| compound | system | method | ¹⁴N isotropic hyperfine coupling constant [MHz] | dipolar hyperfine coupling T of ¹⁴N (A∥ = A_iso + 2T) [MHz] | ¹⁴N quadrupole coupling constant e²qQ/h [MHz] | Voronoi atomic spin population ρ [electrons] |
|---|---|---|---|---|---|---|
| aluminum nitride | Y-on-Al substitution (Y_{Al}), charge +1, spin 1/2, about Cs symmetry, nucleus: N with 3 Al at 1.85 to 1.88 Å and 1 Y at 2.14 Å, 3.68 Å from the atom with the most spin, mean of 2 alike | PBEsol on HSE06 geometries | 0.76 | 2.37 | -0.82 | 0.051 |